Calculated properties

| Crystal | Case | Method | Remark | Change in the interfacial barrier EC − EF on ferroelectric switching (P away from minus toward the electrode) [eV] |
|---|---|---|---|---|
| a shorted capacitor of polar (Pca21) Hf0.5Zr0.5O2 (001) between Ti-ended TiN(111) electrodes | 8 cation planes thick, ordered alloy, rock-salt TiN strained to fit the film, single domain, polarization counted from cubic fluorite, with Ga in place of all the outermost cations and 1/2 O removed for each outermost cation at its top interface, at the bottom electrode | PBEsol on r²SCAN+rVV10 geometries | the same calculation in r2SCAN+rVV10 missed its lab check; an interface reacted; includes any change in the interface's bonding | 0.56 |